First-principles data

monoclinic Ag2CoGeO4 (space group Pc, #7) | r2SCAN+U (remark: the magnetic order is undecided) | largest site-resolved magnetic moment 2.50 Bohr magnetons | saturation magnetization 0.00 T | energy of the lowest non-ferromagnetic order relative to the ferromagnetic state 0.0 meV per magnetic atom
Ni2GaGe2 (space group P-3m1) | r2SCAN meta-GGA | shear modulus G 14 GPa | E 39 GPa
rhombohedral RhOs3Te8 (space group R-3, #148) | r2SCAN meta-GGA | mass density 10.47 g/cm^3 | energy relative to competing phases 23 meV/atom | E_coh 4.20 eV per atom | N(E_F) 0.31 per eV per atom
ZB gallium arsenide | HSE06 hybrid DFT | calculated smallest direct band-gap energy E_g,dir 1.36 eV [experimental value: band gap 1.42 eV (sphalerite, 298 K)]
rhombohedral WSi2P4 (space group R3m, #160) | r2SCAN meta-GGA | magnetic moment per atom 0.00 Bohr magnetons per atom
orthorhombic Ni3Pt13Cu2 (space group Cmmm, #65) | r2SCAN meta-GGA | shear modulus G 86 GPa | E 230 GPa
monoclinic Y5AlSi6O21 (space group C2, #5) | PBE0 (remark: without LO-TO splitting) | ω_max(Γ) 1097 cm^-1
cubic CaCu31 (space group Pm-3m, #221), spin-unpolarized | r2SCAN meta-GGA | mass density 8.77 g/cm^3 | E_coh 3.80 eV per atom | N(E_F) 0.319 per eV per atom
Ba2Sr2HfZr3O12 (space group P21), O vacancy | r2SCAN, against HSE06's band edges | E_C − E_D of the O vacancy 0.65 eV
wurtzite-derived zinc silicon nitride | HSE06 hybrid DFT | calculated smallest direct band-gap energy E_g,dir 5.20 eV
monoclinic CaLaMgTaO6 (space group Pc, #7) | r2SCAN meta-GGA | depth of the electron polaron state below the conduction band minimum 1.84 eV | electron self-trapping energy 0.72 eV | Ta-site electron polaron level below the conduction band edge 1.84 eV
orthorhombic ScMoO3 (space group Pnma, #62) | r2SCAN meta-GGA | largest site-resolved magnetic moment 1.45 Bohr magnetons | saturation magnetization 0.00 T | energy of the lowest non-ferromagnetic order relative to the ferromagnetic state -139 meV per magnetic atom
rhombohedral B7AsP6 (space group R3m, #160), H_{i} defect | r2SCAN, against HSE06's band edges | donor depth below E_c 0.89 eV | energy separation between the deepest defect level and the nearest band edge 0.48 eV | acceptor ionization energy 0.48 eV | formation energy of H_i⁺ at the VBM 2.83 eV
triclinic KTl7U2O10 (space group P1, #1) | r2SCAN meta-GGA | ΔH_f -1.90 eV per atom
monoclinic InSbO2F4 (space group P2/c, #13) | r2SCAN+rVV10 | ΔH_f -2.28 eV per atom
Na3BiO3 (space group I-43m) | r2SCAN meta-GGA | bulk modulus K 45 GPa